Computed values

r2SCAN+rVV10 run on OH-terminated amorphous HfO2 (6.7 OH nm⁻²), reaction Hf(NMe2)4 → HfC8H24N4(H)* (in which the surface's O-H bond parts, with what it took from the surface in brackets; Hf(NMe2)4 = tetrakis(dimethylamido)hafnium) at a full inhibitor layer of 1,2-ethanedithiol (bound by ethanedithiol + OH* → C2H5S2* + H2O; 3.3 per nm²), 1.19 nm² cell (remark: one patch of a glass that a learned potential made) finished: reacting N-H distance at the transition state = 1.41 Å, reacting O-H distance at the transition state = 1.18 Å